DFT results

Within r²SCAN+DMFT at 600 K with a fixed double counting, paramagnetic, with an assumed rate for phonons, Fe3Co3Rh2 [P4/mmm] (double counting: fixed, bands: r2scan, kelvin: 600) is found to have a paramagnetic ρ_DMFT(600 K) of 69 μΩ-cm and a S(600 K) from paramagnetic DMFT of -1 μV K⁻¹.

Ba3Ti3H2O7 [No. 123] (double counting: fixed, bands: r2scan, kelvin: 600) was studied in r²SCAN+DMFT at 600 K with a fixed double counting, paramagnetic, with an assumed rate for phonons (remark: with mostly assumed scattering), where its paramagnetic ρ_DMFT(600 K) equals 223 μΩ-cm.

Ba4ScCrW2O12 [No. 166] (double counting: following, bands: r2scan, kelvin: 600) was studied in r²SCAN+DMFT at 600 K, paramagnetic, with an assumed rate for phonons (remark: with mostly assumed scattering), where its paramagnetic ρ_DMFT(600 K) equals 256 μΩ-cm and its S(600 K) from paramagnetic DMFT equals -26 μV K⁻¹.

VPd2 [Immm] (j: 0.8, double counting: fixed, bands: r2scan, kelvin: 600) was studied in r²SCAN+DMFT at 600 K with J = 0.8 eV and a fixed double counting, paramagnetic, with an assumed rate for phonons (remark: with mostly assumed scattering), where its paramagnetic ρ_DMFT(600 K) equals 46 μΩ-cm and its S(600 K) from paramagnetic DMFT equals 0.0 μV K⁻¹.

Fe3Co2Ir3 [P4mm] was studied in r²SCAN+DMFT at 600 K with a fixed double counting, paramagnetic, with an assumed rate for phonons, where its paramagnetic ρ_DMFT(600 K) equals 59 μΩ-cm and its S(600 K) from paramagnetic DMFT equals -1 μV K⁻¹.

Within r²SCAN+DMFT at 600 K, paramagnetic, with an assumed rate for phonons, KBa2CrMo2O9 [No. 164] (double counting: following, bands: r2scan, kelvin: 600) (remark: with mostly assumed scattering) is found to have a paramagnetic ρ_DMFT(600 K) of 242 μΩ-cm and a S(600 K) from paramagnetic DMFT of -43 μV K⁻¹.